Within vdW-DF2, SH adsorbed on the clean Cu(111) surface (molecularly adsorbed at 1.14 per nm²) is found to have a shortest bond from adsorbate S to surface Cu of 2.38 angstrom.